{"compound": "TiCuAl₄", "space_group": "#38", "system": "+1% biaxial strain in the (001) plane, other dimensions held", "method": "LDA", "mean density of states in a window of roughly ±0.2 eV centred on E_F [states/eV per atom]": 0.341}
{"compound": "titanium mononitride (TiN)", "observed": "shear modulus 192 GPa (cubic), Young's modulus 350 GPa, C11 625 GPa (cubic), C12 171 GPa (cubic)", "method": "PBE", "mean density of states in a window of roughly ±0.2 eV centred on E_F [states/eV per atom]": 0.423, "avg. Fermi velocity v_F [10⁵ m/s]": 7.047, "shear modulus (VRH average) [GPa]": 183.0, "Young's modulus (Voigt–Reuss–Hill average) [GPa]": 449.5, "single-crystal elastic constant C11 [GPa]": 567.7, "single-crystal elastic constant C12 [GPa]": 130.1}
{"compound": "HfMoSe₃Te", "space_group": "#156", "method": "LDA", "mean density of states in a window of roughly ±0.2 eV centred on E_F [states/eV per atom]": 0.337}
{"compound": "TaPdGe", "space_group": "P4/nmm", "method": "LDA", "mean density of states in a window of roughly ±0.2 eV centred on E_F [states/eV per atom]": 0.658}